When ZnMo2O4 [#2] is calculated with r2SCAN+U, the me* is 6.10 m₀. When K2TlAsCl6 [#146] is calculated with r2SCAN+rVV10, the me* is 0.87 m₀. We ran r2SCAN+U+rVV10 on TlFeBr3 [#62] and found that its me* is 1.80 m₀. When PO2 [#11] is calculated with r2SCAN+rVV10, the me* is 1.70 m₀.